Computed values

- YRhAl [Pnma]: PBE net spin moment 0.00 Bohr magnetons per atom